DFT results

- monoclinic Ca2LaNi2 (space group C2/c): DFT-r2SCAN field gradient Vzz (Ca) -3.17 ×10²¹ V/m², field gradient's asymmetry (Ca) 0.78, quadrupole coupling size (Ca) 3.12 MHz, highest NQR line (Ca) 0.625 MHz, field gradient Vzz (La) -9.16 ×10²¹ V/m², field gradient's asymmetry (La) 0.08
- CsPmMgTe3 (space group P21/m): r2SCAN+rVV10 electron effective mass 0.56 m_e
- tetragonal AlB2Fe5Ti2 (space group P4/mbm): DFT-r2SCAN mean Bader charge (Ti) 1.45 e, mean Bader charge (Fe) -0.59 e, mean Bader charge (Al) 1.63 e, mean Bader charge (B) -0.79 e
- Rb2CdSnCl6 (space group R-3): r2SCAN + spin-orbit coupling valence spin splitting 0.00 meV, valence spin splitting coefficient α 0.00 eV Å, conduction spin splitting 0.00 meV, conduction spin splitting coefficient α 0.00 eV Å
- tetragonal CaF (space group P4/nmm): DFT-HSE06 calculated band gap 0.00 eV
- monoclinic MnPd2Te3 (space group C2/m): DFT-r2SCAN states at the Fermi level 0.58 per eV per atom
- monoclinic AuLaSe3Sr (space group P21/m): r2SCAN+rVV10 electrons per atom (filled shells, La 5d) 1.9, electrons per atom (filled shells, La 4f) 0.2, band centre from the valence band top (filled shells, La 4f) -1.69 eV, electrons per atom (filled shells, Au 5d) 9.7, band centre from the valence band top (filled shells, Au 5d) -3.83 eV, electrons per atom (filled shells, Se 4p) 4.9
- tetragonal Ba2SSb2Sr2 (space group I4/mmm): r2SCAN+rVV10 energy above hull 45 meV/atom, cohesive energy 4.01 eV/atom, density 4.45 g/cm³, formation energy with spin-orbit coupling -1.586 eV/atom
- orthorhombic Ag10CaZn2 (space group Fmmm): DFT-r2SCAN elastic constant (C44) 39.6 GPa, elastic constant (C55) 19.1 GPa, elastic constant (C66) 19.1 GPa
- tetragonal AuNb3Pd (space group I4mm): DFT-r2SCAN unscreened plasma energy of free electrons 4.21 eV, least unscreened plasma energy over polarisations 3.22 eV, lowest plasmon 11.38 eV, sunlight absorbed by an opaque piece 39 %, daylight through a 10 nm film 15 %, width of hyperbolic range 0.00 eV
- monoclinic Ce6N5 (space group C2/m): DFT-r2SCAN volume 18.0 Å³/atom
- NiCu3 (space group Cmmm): DFT-r2SCAN mean Bader charge (Ni) -0.08 e, mean Bader charge (Cu) 0.03 e
- triclinic Cl8Fe2Os (space group P1): r2SCAN+U+rVV10 mean Bader basin volume (Fe) 10.9 Å³, mean Bader basin volume (Os) 13.7 Å³, mean Bader basin volume (Cl) 27.2 Å³
- ramanite-(Rb) (RbB5O6(OH)4·2H2O): r2SCAN+rVV10 shifted to the HSE06 gap refractive index at 589 nm (along a) 1.50, refractive index at 589 nm (along b) 1.46, refractive index at 589 nm (along c) 1.45
- Nb6PtGa (space group I4/mmm): DFT-r2SCAN field gradient Vzz (Ga) -5.64 ×10²¹ V/m², field gradient's asymmetry (Ga) 0.00, quadrupole coupling size (Ga) 23.3 MHz, highest NQR line (Ga) 11.7 MHz
- RbAmCl6 (space group C2/m): r2SCAN+rVV10 magnetic moment 0.00 μB/atom
- tetragonal As2CuZr (space group P4/nmm): DFT-r2SCAN elastic constant (C11) 195 GPa, elastic constant (C12) 93.1 GPa, elastic constant (C13) 86.1 GPa, elastic constant (C33) 172 GPa, elastic constant (C44) 48.0 GPa, elastic constant (C66) 67.0 GPa
- monoclinic O12V5 (space group P21/c): r2SCAN+U bulk modulus 48 GPa
- orthorhombic Bi3CrO7 (space group C2221): r2SCAN+U largest spin moment within a sphere 2.06 μB, best other order less best altermagnet -169 meV per magnetic atom
- orthorhombic Cs3IO5 (space group Cmcm): DFT-r2SCAN electron density of states mass 0.63 m_e, effective density of conduction states at 300 K 1.3e+19 per cm³, distance to the next conduction band 0.38 eV, hole mass 23 m_e, hole density of states mass 18 m_e, effective density of valence states at 300 K 1.9e+21 per cm³
- orthorhombic AsO4Sc (space group Cmcm): DFT-r2SCAN nearest neighbours (As–O) 1.66 Å, nearest neighbours (Sc–O) 2.03 Å
- orthorhombic Ga2Hf3Ta (space group Fmm2): DFT-r2SCAN electrons per atom (filled shells, Ga 4p) 2.5, band centre from the Fermi level (filled shells, Ga 4p) -2.58 eV
- La3Mn4Si4 (space group I-43m): DFT-r2SCAN mean Bader charge (La) 1.41 e, mean Bader charge (Mn) 0.26 e, mean Bader charge (Si) -1.32 e
- orthorhombic Cr2Ni3Rh3 (space group Pmmm): DFT-r2SCAN log moment slope with log volume 1.61, hydrostatic bulk modulus 202 GPa